Calculated properties

PET-OMat-S (machine-learned potential) run on ZrSn₂Te₆, isolated sheet finished: formation energy from the elements = -0.34 eV/atom